{"compound": "CH2B2O2", "space_group": "I212121, No. 24", "method": "PBE", "formation energy [eV per atom]": -1.2}
{"compound": "PbHgF4", "space_group": "P4/mmm", "method": "r²SCAN", "formation energy [eV per atom]": -2.1}
{"compound": "magnesium thiogallate (MgGa2S4)", "space_group": "I-4, No. 82", "method": "r²SCAN+rVV10", "formation energy [eV per atom]": -1.1}
{"compound": "ZrNi4Zn", "space_group": "F-43m, No. 216", "method": "r²SCAN", "formation energy [eV per atom]": -0.4}